Simulation summary

formula & symmetry & functional & result \\
\hline
C$_3$H$_9$AsN$_6$O$_4$ & No. 2 & r²SCAN+rVV10 shifted to the HSE06 gap & refractive index extrapolated to infinite wavelength 1.68; optical dielectric constant 2.83; real part of the complex refractive index at 589 nm 1.71; birefringence Δn at long wavelengths 0.283; 589 nm birefringence 0.308; Abbe no. 37 \\
Be$_2$MnCl$_6$ & No. 15 & r²SCAN+U shifted to the HSE06 gap & refractive index extrapolated to infinite wavelength 1.68; optical dielectric constant 2.84; real part of the complex refractive index at 589 nm 1.70; birefringence Δn at long wavelengths 0.010; 589 nm birefringence 0.011; Abbe no. 49 \\
TlCd$_2$PaO$_6$ & No. 146 & r²SCAN shifted to the HSE06 gap & refractive index extrapolated to infinite wavelength 2.13; optical dielectric constant 4.56; real part of the complex refractive index at 589 nm 2.20; birefringence Δn at long wavelengths 0.035; 589 nm birefringence 0.038; Abbe no. 22 \\
K$_4$RuH$_6$ & No. 167 & r²SCAN shifted to the HSE06 gap & refractive index extrapolated to infinite wavelength 1.79; optical dielectric constant 3.21; real part of the complex refractive index at 589 nm 1.86; birefringence Δn at long wavelengths 0.005; 589 nm birefringence 0.005; absorption threshold for vertical transitions at α = 1 μm⁻¹ 2.95 eV \\